Calculated properties

crystal, case, theory, remark, result
"Ru(0001), with a quarter layer of O in hcp hollows (2×2)", "band of the antisymmetric C-H stretch of CH3 bonded to N (the higher in wavenumber of 2 such; one mode per cell) at the reacting site after the step SiMe3(NMe2) → SiMe3* + NMe2*, 1.0 nm² cell", GGA-PBEsol, such values missed their lab check in r2SCAN+rVV10; the product may have lower forms, harmonic vibrational frequency 2992 cm⁻¹
amorphous SiO₂ surface carrying 4.1 × 10¹⁴ OH/cm², "band of the rock of CH2 bonded to C and N (mixed with the rock of CH3 bonded to C; 2 modes per cell) at the reacting site after the step O-H* + SiMe3(NEt2) → O-SiMe2(NEt2)* + CH4, A_cell = 1.5 nm²", rev-vdW-DF2, "such values missed their lab check in r2SCAN+rVV10; one small patch, and a learned potential made the glass; the product may have lower forms", mean harmonic wavenumber weighted by IR intensity 760 cm⁻¹
"β-Si₃N₄(0001) (OH: 6.0 nm⁻², NH: 6.0 nm⁻²)", "band of the antisymmetric Hf-N stretch of N bonded to two C and Hf (mixed with the rock of CH3 bonded to N; symmetric N-C stretch of CH3 bonded to N; 2 modes per cell) at the reacting site after the step O-H* + Hf(NMe2)4 → O-Hf(NMe2)3* + HNMe2, A_cell = 1.5 nm²", rev-vdW-DF2, such values missed their lab check in r2SCAN+rVV10; the product may have lower forms, mean harmonic wavenumber weighted by IR intensity 529 cm⁻¹
hydroxylated (001) surface of monoclinic HfO₂ with 7.6 bridging OH groups per nm², "band of the O-H stretch of hydrogen-bonded OH bonded to two Hf (the lower in wavenumber of 2 such; one mode per cell) at the reacting site after the step O-H* + O-HfCl3* → (O)2HfCl2* + HCl (earlier: HfCl4 binds at O-H and loses Cl as HCl; one surface proton had also moved), A_cell = 1.1 nm²", GGA-PBEsol, such values missed their lab check in r2SCAN+rVV10; the product may have lower forms, harmonic vibrational frequency 2588 cm⁻¹
amorphous InGaZnO4 with 6.9 OH per nm², "band of the antisymmetric N-C stretch of CH2 bonded to C and N (mixed with the rock of CH3 bonded to C; one mode per cell) at the reacting site before the step O-H* + O-SiH2(NEt2)* → (O)2SiH2* + HNEt2 (earlier: SiH2(NEt2)2 binds at O-H and loses NEt2 as HNEt2), 1.2 nm² cell", rev-vdW-DF2, "such values missed their lab check in r2SCAN+rVV10; one small patch, and a learned potential made the glass", harmonic vibrational frequency 1152 cm⁻¹
hydroxylated (001) surface of monoclinic ZrO₂ with 7.5 bridging OH groups per nm², "band of the bend of OH bonded to two Zr (mixed with the antisymmetric Zr-O stretch of OH bonded to two Zr; symmetric Zr-O stretch of OH bonded to two Zr; the 4th highest in wavenumber of 4 such; 5 modes per cell), A_cell = 1.1 nm²", GGA-PBEsol, "such values missed their lab check in r2SCAN+rVV10; less sure, as it couples to atoms that were held", mean harmonic wavenumber weighted by IR intensity 483 cm⁻¹
"Si(100)-(2×1), with one OH and one H on each dimer, and every OH on the same side of the row", "band of the bend of SiH bonded to three Si (4 modes per cell) at the reacting site before the step O-H* + O-MoO2Cl* → (O)2MoO2* + HCl (earlier: MoO2Cl2 binds at O-H and loses Cl as HCl), 1.2 nm² cell", rev-vdW-DF2, -, mean harmonic wavenumber weighted by IR intensity 589 cm⁻¹
GaN, "B–As defect pair (B_Ga–As_N), charge +1, Cs symmetry, local vibrational mode: the 2nd highest of 7", PBEsol at r2SCAN's lattice, -, harmonic frequency 802 cm⁻¹
adsorbate-free Ir(111), "band of the symmetric C-H stretch of CH3 bonded to N (5 modes per cell) at the reacting site after the step Ti(NMe2)4 → Ti(NMe2)3* + NMe2*, A_cell = 1.0 nm²", rev-vdW-DF2, such values missed their lab check in r2SCAN+rVV10; the product may have lower forms, mean harmonic wavenumber weighted by IR intensity 2843 cm⁻¹
clean Ge(100)-p(2×2) with buckled dimers, "gain peak (mostly the antisymmetric deformation of CH3 bonded to N) in the infrared difference spectrum (after less before, reacting groups only, field normal to the surface, 20 cm-1 line width) of the step Hf(NEtMe)4 → Hf(NEtMe)3* + NEtMe*, A_cell = 1.3 nm²", r2SCAN+rVV10, the product may have lower forms, harmonic vibrational frequency 1464 cm⁻¹
zinc-blende SZn, "Na–Al defect pair (Na_Zn–Al_Zn), charge 0, Cs symmetry, local vibrational mode: the 3rd highest of 5 found about its light atoms", HSE06 at r2SCAN's lattice, "the defect has a further local mode, which wasn't calculated", "harmonic vibrational frequency (64-site supercell, single k-point) 429 cm⁻¹"
OH-terminated α-Al₂O₃(0001) with 15.3 bridging OH nm⁻², "band of the bend of OH bonded to three Al (the higher in wavenumber of 2 such; one mode per cell) at the reacting site after the step O-SiMe3* + AlMe3 → O-AlMe2* + SiMe4 (earlier: SiMe3(NMe2) binds at O-H and loses NMe2 as HNMe2), A_cell = 1.4 nm²", GGA-PBEsol, such values missed their lab check in r2SCAN+rVV10; the product may have lower forms, harmonic vibrational frequency 1235 cm⁻¹
AlAs, "O-for-As substitution (O_As), charge +1, C3v symmetry, local vibrational mode: the highest of 5, 2-fold degenerate", PBEsol at r2SCAN's lattice, the structure may be metastable in r2SCAN, "harmonic vibrational frequency (64-site supercell, single k-point) 452 cm⁻¹"
OZn, "Na–Al defect pair (Na_Zn–Al_Zn), charge 0, C1 symmetry, local vibrational mode: the highest of 7, mainly a stretch of O-Al", HSE06 at r2SCAN's lattice, "its lab check passed, but had no case like this", harmonic frequency 769 cm⁻¹